DFT results

DFT (r2SCAN) predicts that oxygen interstitial close to the amorphous Hf0.5Zr0.5O2/amorphous SiO2 interface (on the a-Hf0.5Zr0.5O2 side, 5.8 Å from interface 2, bonds: 2 O at charge +2, 1 Hf and 2 Zr at charge -2) (remark: one site in one model; shallow levels aren't counted; the defect moves or rebonds away from this site; its depth differs with its charge) has a stable charge with the Fermi level at the VBM of amorphous Hf0.5Zr0.5O2 of 2 e and a stable charge with the Fermi level at the CBM of amorphous Hf0.5Zr0.5O2 of -2 e.